Simulation summary

When a surface Zr atom (bonded to 6 O, and to N of the adsorbate; 1.5 Å below the adsorbate-free surface's top heavy atom) beside intact adsorbed SiH2(NEt2)2 on ZrO$_{2}$($\bar{1}$11) (monoclinic, hydroxylated, bridging OH at 4.5 nm⁻²) (coverage 0.75 × 10¹⁴ cm⁻²) is calculated with r2SCAN ΔSCF on r2SCAN+rVV10 geometries (remark: its lab check passed, but had no case like this; a bond of the surface opens; less sure for a transition metal in a compound), the Zr 3d5/2 binding energy shift relative to the substrate peak is -0.20 eV, the Zr 3d5/2 initial-state shift vs. the substrate line is -0.21 eV and the core-hole screening contribution to the Zr 3d5/2 BE shift relative to the substrate signal is 0.01 eV.